Gd3InO6 (R-3), (0001) slab by r2SCAN (remark: may be polar) -> surface energy γ 1.36 J m⁻²
Na2CN2 (C2/m), (001) surface by r2SCAN -> surface energy γ 0.41 J m⁻²
B14Se5 (Cm), (110) slab by r2SCAN+rVV10 (remark: may be polar) -> surface energy γ 1.51 J m⁻²
FeRhPd6 (Fm-3m), (110) slab by r2SCAN -> surface energy γ 1.87 J m⁻²
CaNbO3 (Pnma), (111) surface by PBEsol -> surface energy γ 1.44 J m⁻²
LiGa4PbAs3 (P-43m), (100) slab by r2SCAN -> surface energy γ 0.46 J m⁻²
MnTh2N3 (Immm), (013) slab by r2SCAN -> surface energy γ 1.28 J m⁻²
phosphorus oxynitride (I2_12_12_1), (100) slab by r2SCAN+rVV10 -> surface energy γ 1.42 J m⁻²
Nb2Mn3Al (P6_3/mmc), (11-21) slab by r2SCAN -> surface energy γ 2.34 J m⁻²
GeS2 (Ibam), (130) surface by r2SCAN -> surface energy γ 0.04 J m⁻²
CrTc2O2F7 (C2/c), (011) surface by r2SCAN -> surface energy γ 1.03 J m⁻²
SnGe7P16 (Pm), (100) surface by r2SCAN -> surface energy γ 0.04 J m⁻²